{"formula": "amorphous In-Zn-O with In:Zn = 5:1", "case": "O atom (bonded to 3 In and 1 Zn; 3.93 Å from the defect) at interstitial H (charge -1; as a hydroxyl; nearest metals Zn at 2.4 Å, In at 2.6 Å, In at 2.6 Å, In at 2.7 Å and In at 2.9 Å)", "xc": "r2SCAN", "remark": "not checked against measurements; a learned potential made the glass; metals trap two of the electrons, and in HSE06 such forms are almost never as stable as charge +1; includes a lasting rearrangement of the glass; without the cell's charged background, about 0.2 eV higher per unit of positive charge; with the core hole its sign may differ", "O 1s BE shift (initial state only) vs. mean O BE of the defect-free film [eV]": 0.24, "defect-induced initial-state shift in the O 1s binding energy of the same atom [eV]": -0.06}
{"formula": "amorphous In-Ga-O with In:Ga = 2:1", "case": "O atom (bonded to 2 In and 1 Ga; 2.53 Å from the defect) at an O vacancy (charge 0; the missing O was bonded to 4 In; nearest metals In at 1.8 Å, In at 1.9 Å, In at 2.4 Å, In at 2.5 Å and Ga at 3.5 Å)", "xc": "r2SCAN", "remark": "not checked against measurements; a learned potential made the glass; with the core hole its sign may differ", "O 1s BE shift (initial state only) vs. mean O BE of the defect-free film [eV]": 0.00, "defect-induced initial-state shift in the O 1s binding energy of the same atom [eV]": 0.16}
{"formula": "In-Ga-Zn oxide (amorphous, 4:1:1 metal atomic ratio)", "case": "O atom (bonded to 4 In; 3.39 Å from the defect) at an O vacancy (charge +2; the missing O was bonded to 4 In; nearest metals In at 2.0 Å, In at 2.6 Å, In at 2.6 Å, In at 2.7 Å and In at 3.6 Å)", "xc": "r2SCAN", "remark": "not checked against measurements; a learned potential made the glass; includes a lasting rearrangement of the glass; without the cell's charged background, about 0.2 eV higher per unit of positive charge; with the core hole its sign may differ", "O 1s BE shift (initial state only) vs. mean O BE of the defect-free film [eV]": 0.23, "defect-induced initial-state shift in the O 1s binding energy of the same atom [eV]": -0.08}
{"formula": "amorphous Ga-Zn-O with Ga:Zn = 5:1", "case": "O atom (bonded to 2 Ga and 1 Zn; to 3 Ga and 1 Zn without the defect; 3.62 Å from the defect) at an O vacancy (charge +2; the missing O was bonded to 3 Ga; nearest metals Ga at 2.2 Å, Ga at 2.5 Å, Ga at 2.6 Å, Ga at 3.1 Å and Zn at 3.1 Å)", "xc": "r2SCAN", "remark": "not checked against measurements; a learned potential made the glass; without the cell's charged background, about 0.2 eV higher per unit of positive charge; with the core hole its sign may differ", "O 1s BE shift (initial state only) vs. mean O BE of the defect-free film [eV]": -0.22, "defect-induced initial-state shift in the O 1s binding energy of the same atom [eV]": -0.28}
{"formula": "amorphous In-Zn oxide (In:Zn = 1:1)", "case": "O atom (bonded to 2 In and 2 Zn; 2.98 Å from the defect) at interstitial H (charge -1; as H on metal; nearest metals In at 1.8 Å, In at 1.9 Å, Zn at 2.9 Å, Zn at 3.0 Å and Zn at 3.2 Å)", "xc": "r2SCAN", "remark": "not checked against measurements; a learned potential made the glass; usually not the lowest form at this charge; without the cell's charged background, about 0.2 eV higher per unit of positive charge; with the core hole its sign may differ", "O 1s BE shift (initial state only) vs. mean O BE of the defect-free film [eV]": -0.56, "defect-induced initial-state shift in the O 1s binding energy of the same atom [eV]": -0.13}
{"formula": "amorphous Ga-Zn-O with Ga:Zn = 1:2", "case": "O atom (bonded to 1 Ga and 3 Zn; 3.48 Å from the defect) at an O vacancy holding two H (charge 0; as two H on metals; the missing O was bonded to 1 Ga and 3 Zn; nearest metals Zn at 2.0 Å, Ga at 2.2 Å, Zn at 2.3 Å, Zn at 2.3 Å and Ga at 3.3 Å)", "xc": "r2SCAN", "remark": "not checked against measurements; a learned potential made the glass; with the core hole its sign may differ", "O 1s BE shift (initial state only) vs. mean O BE of the defect-free film [eV]": -0.67, "defect-induced initial-state shift in the O 1s binding energy of the same atom [eV]": -0.01}
{"formula": "amorphous Ga2O3", "case": "O atom (bonded to 3 Ga; 3.15 Å from the defect) at interstitial H (charge -1; as a hydroxyl; nearest metals Ga at 2.4 Å, Ga at 2.4 Å, Ga at 2.5 Å, Ga at 3.0 Å and Ga at 3.2 Å)", "xc": "r2SCAN", "remark": "not checked against measurements; a learned potential made the glass; metals trap two of the electrons; without the cell's charged background, about 0.2 eV higher per unit of positive charge; with the core hole its sign may differ", "O 1s BE shift (initial state only) vs. mean O BE of the defect-free film [eV]": -0.36, "defect-induced initial-state shift in the O 1s binding energy of the same atom [eV]": -0.05}
{"formula": "In-Ga-Zn oxide (amorphous, 5:1:6 metal atomic ratio)", "case": "O atom (bonded to 1 In and 3 Zn; 2.99 Å from the defect) at an O vacancy holding one H (charge +1; as H on metal; the missing O was bonded to 3 In and 1 Zn; nearest metals Zn at 2.0 Å, In at 2.3 Å, In at 2.4 Å, In at 2.8 Å and In at 2.8 Å)", "xc": "r2SCAN", "remark": "not checked against measurements; a learned potential made the glass; without the cell's charged background, about 0.2 eV higher per unit of positive charge; with the core hole its sign may differ", "O 1s BE shift (initial state only) vs. mean O BE of the defect-free film [eV]": -0.20, "defect-induced initial-state shift in the O 1s binding energy of the same atom [eV]": -0.05}
{"formula": "amorphous In-Ga-Zn oxide (In:Ga:Zn = 1:4:1)", "case": "O atom (bonded to 3 Ga; 3.55 Å from the defect) at an O vacancy holding two H (charge 0; as two H on metals; the missing O was bonded to 3 Ga and 1 Zn; nearest metals Ga at 1.7 Å, Ga at 2.0 Å, Ga at 2.4 Å, Zn at 2.7 Å and Ga at 3.5 Å)", "xc": "r2SCAN", "remark": "not checked against measurements; a learned potential made the glass; with the core hole its sign may differ", "O 1s BE shift (initial state only) vs. mean O BE of the defect-free film [eV]": 0.23, "defect-induced initial-state shift in the O 1s binding energy of the same atom [eV]": -0.25}
{"formula": "In-Ga-Zn oxide (amorphous, 1:2:1 metal atomic ratio)", "case": "O atom (neighbours Ga at 1.82 Å (which has 4 O), In at 2.12 Å (6 O), In at 2.19 Å (5 O)), quenched sample no. 8, free of defects", "xc": "r2SCAN", "remark": "not checked against measurements; a learned potential made the glass", "O 1s BE shift (initial state only) vs. mean O BE of the defect-free film [eV]": -0.51}
{"formula": "In-Ga-Zn oxide (amorphous, 2:3:1 metal atomic ratio)", "case": "O atom (bonded to 1 In, 2 Ga and 1 Zn; to 1 In, 1 Ga and 1 Zn without the defect; 3.33 Å from the defect) at interstitial H (charge +1; as a hydroxyl; nearest metals Ga at 2.6 Å, In at 2.7 Å, In at 2.7 Å, Zn at 3.2 Å and Ga at 3.2 Å)", "xc": "r2SCAN", "remark": "not checked against measurements; a learned potential made the glass; includes a lasting rearrangement of the glass; without the cell's charged background, about 0.2 eV higher per unit of positive charge; with the core hole its sign may differ", "O 1s BE shift (initial state only) vs. mean O BE of the defect-free film [eV]": 0.02, "defect-induced initial-state shift in the O 1s binding energy of the same atom [eV]": 0.07}
{"formula": "amorphous In-Zn oxide (In:Zn = 2:1)", "case": "O atom (bonded to 2 In and 1 Zn; 2.72 Å from the defect) at interstitial H (charge -1; as H on metal; nearest metals In at 1.8 Å, In at 2.0 Å, Zn at 2.9 Å, Zn at 3.1 Å and In at 3.4 Å)", "xc": "r2SCAN", "remark": "not checked against measurements; a learned potential made the glass; usually not the lowest form at this charge; without the cell's charged background, about 0.2 eV higher per unit of positive charge; with the core hole its sign may differ", "O 1s BE shift (initial state only) vs. mean O BE of the defect-free film [eV]": -0.20, "defect-induced initial-state shift in the O 1s binding energy of the same atom [eV]": -0.04}
{"formula": "amorphous In-Zn-O with In:Zn = 1:5", "case": "O atom (bonded to 3 Zn; 3.67 Å from the defect) at interstitial H (charge +1; as a hydroxyl; nearest metals In at 2.5 Å, Zn at 2.5 Å, Zn at 2.6 Å, Zn at 2.8 Å and Zn at 2.8 Å)", "xc": "r2SCAN", "remark": "not checked against measurements; a learned potential made the glass; includes a lasting rearrangement of the glass; without the cell's charged background, about 0.2 eV higher per unit of positive charge; with the core hole its sign may differ", "O 1s BE shift (initial state only) vs. mean O BE of the defect-free film [eV]": -0.18, "defect-induced initial-state shift in the O 1s binding energy of the same atom [eV]": 0.30}
{"formula": "amorphous In-Ga-O with In:Ga = 3:1", "case": "O atom (bonded to 3 In and 1 Ga; 2.44 Å from the defect) at an O vacancy holding two H (charge 0; as two H on metals; the missing O was bonded to 3 In and 1 Ga; nearest metals Ga at 2.1 Å, In at 2.2 Å, In at 2.2 Å, In at 2.3 Å and In at 3.6 Å)", "xc": "r2SCAN", "remark": "not checked against measurements; a learned potential made the glass; with the core hole its sign may differ", "O 1s BE shift (initial state only) vs. mean O BE of the defect-free film [eV]": 0.47, "defect-induced initial-state shift in the O 1s binding energy of the same atom [eV]": -0.02}
{"formula": "amorphous In-Ga-O with In:Ga = 1:5", "case": "O atom (bonded to 1 In and 2 Ga; 3.82 Å from the defect) at an O vacancy holding one H (charge -1; as H on metal; the missing O was bonded to 1 In and 2 Ga; nearest metals Ga at 1.3 Å, Ga at 1.8 Å, In at 2.4 Å, Ga at 3.1 Å and Ga at 3.6 Å)", "xc": "r2SCAN", "remark": "not checked against measurements; a learned potential made the glass; the structure isn't a minimum in HSE06; it may ionize in a larger cell; metals trap two of the electrons, and in HSE06 such forms are almost never as stable as charge +1; without the cell's charged background, about 0.2 eV higher per unit of positive charge; with the core hole its sign may differ", "O 1s BE shift (initial state only) vs. mean O BE of the defect-free film [eV]": -0.10, "defect-induced initial-state shift in the O 1s binding energy of the same atom [eV]": -0.18}
{"formula": "In-Ga-Zn oxide (amorphous, 10:1:1 metal atomic ratio)", "case": "O atom (bonded to 2 In, 1 Ga and 1 Zn; 3.87 Å from the defect) at interstitial H (charge -1; as a hydroxyl; nearest metals In at 2.4 Å, In at 2.7 Å, In at 2.8 Å, Ga at 2.9 Å and In at 3.4 Å)", "xc": "r2SCAN", "remark": "not checked against measurements; a learned potential made the glass; the structure isn't a minimum in HSE06; it may ionize in a larger cell; metals trap two of the electrons, and in HSE06 such forms are almost never as stable as charge +1; includes a lasting rearrangement of the glass; without the cell's charged background, about 0.2 eV higher per unit of positive charge; with the core hole its sign may differ", "O 1s BE shift (initial state only) vs. mean O BE of the defect-free film [eV]": 0.44, "defect-induced initial-state shift in the O 1s binding energy of the same atom [eV]": 0.00}